First-principles data

(0001)-oriented wurtzite ZnO between shorted (111)-oriented platinum electrodes, 8 cation planes thick, fcc Pt strained to fit the film, abrupt single-domain model, planes counted from the interface that the polarization points away from
functional: r2SCAN+rVV10
remark: not checked against measurements
average cation charge from Bader analysis in cation layer 7: 1.27 e
average cation charge from Bader analysis in cation layer 8: 1.14 e